Crystal; Space group; Functional; Largest long-lived d-shell local moment in the paramagnetic state [Bohr magnetons]; Largest instantaneous d-shell magnetic moment [Bohr magnetons]; Mass enhancement m*/m
TiSi; Cmmm; PBEsol+DMFT; 0.099; 1.616; 1.134